First-principles data

| compound | functional | remark | ΔE of reaction with adsorbates at infinite separation [eV] |
|---|---|---|---|
| the reaction CH3CHCH2* → CH2CHCH2* + H* on Ni-terminated δ-Ni2Si(100) (axes b < a < c) | r2SCAN+rVV10//rev-vdW-DF2 | not checked against measurements | 0.21 |